Calculated properties

r2SCAN meta-GGA predicts that the (001) surface of TaSbO4 (Pna21) has a surface energy per unit area of 0.59 J m⁻². r2SCAN meta-GGA gives a (110)-oriented Cu₂SiTe₃ surface (Cc, monoclinic) a surface energy per unit area of 0.35 J m⁻². r2SCAN+rVV10 gives a (201)-oriented Sc₅HfN₅ surface (C2/m, monoclinic) a surface energy per unit area of 2.00 J m⁻². r2SCAN meta-GGA gives a (010)-oriented Ti₆O₁₁ surface (C2/m, monoclinic) a surface energy per unit area of 0.86 J m⁻². r2SCAN+rVV10 predicts that a (100)-oriented Be₅Sb₂Te₄ surface (I4̄m2, tetragonal) has a surface energy per unit area of 0.66 J m⁻². r2SCAN meta-GGA predicts that a (111)-oriented SrLa₂IrO₆ surface (P2₁/c, monoclinic) (remark: may be polar) has a surface energy per unit area of 1.13 J m⁻². r2SCAN+rVV10 predicts that a (110)-oriented Tc₃As₇ surface (Im3̄m, cubic) has a surface energy per unit area of 1.19 J m⁻². r2SCAN meta-GGA predicts that a (101̄3)-oriented RbAlGeO₄ surface (P31c, trigonal) (remark: may be polar) has a surface energy per unit area of 1.48 J m⁻². r2SCAN+rVV10 gives a (010)-oriented MgZnBeTe₃ surface (Cc, monoclinic) a surface energy per unit area of 0.49 J m⁻². r2SCAN meta-GGA gives a (101̄1)-oriented Ni₉Ir₂Zn surface (P3̄m1, trigonal) a surface energy per unit area of 2.22 J m⁻². r2SCAN meta-GGA gives a (211)-oriented pyrochlore Tl₂Rh₂O₇ surface a surface energy per unit area of 1.40 J m⁻². r2SCAN meta-GGA gives a (311̄)-oriented W₄CoB₄ surface (C2/m, monoclinic) (without spin polarization) a surface energy per unit area of 3.01 J m⁻². r2SCAN meta-GGA gives a (113̄)-oriented CdAl₃PbAs₅ surface (P1, triclinic) a surface energy per unit area of 0.74 J m⁻². r2SCAN+rVV10 gives the (301) surface of TlAgZnSiS4 (I-4) a surface energy per unit area of 0.42 J m⁻². r2SCAN meta-GGA gives a (001)-oriented Ti₂Ru₄SnSi surface (P4/mmm, tetragonal) (remark: may be polar) a surface energy per unit area of 2.60 J m⁻². r2SCAN+rVV10 predicts that a (0001)-oriented Al₄O surface (P3m1, trigonal) has a surface energy per unit area of 0.90 J m⁻². r2SCAN meta-GGA predicts that the (110) surface of PbIn15Se8S16 (Pm) has a surface energy per unit area of 0.29 J m⁻². r2SCAN meta-GGA predicts that a (011̄2)-oriented surface of bismuth scandate (BiScO₃) (R3c, rhombohedral) has a surface energy per unit area of 0.75 J m⁻². r2SCAN+rVV10 gives a (113)-oriented ScZrRh₂SbTe surface (P4̄m2, tetragonal) a surface energy per unit area of 1.68 J m⁻². r2SCAN+rVV10 gives a (101̄1)-oriented Li₄CaAs₂ surface (R3̄m, rhombohedral) a surface energy per unit area of 0.71 J m⁻². r2SCAN meta-GGA gives a (101)-oriented W₂Al₃Si surface (C222₁, orthorhombic) a surface energy per unit area of 2.19 J m⁻². r2SCAN meta-GGA predicts that a (310)-oriented Zr₃As surface (P4₂/n, tetragonal) has a surface energy per unit area of 1.78 J m⁻². r2SCAN+rVV10 predicts that a (210)-oriented LiNiIn₂ surface (Fm3̄m, cubic) (without spin polarization) has a surface energy per unit area of 1.08 J m⁻². r2SCAN meta-GGA gives a (031)-oriented Ta₅CN₄ surface (Amm2, orthorhombic) a surface energy per unit area of 2.97 J m⁻².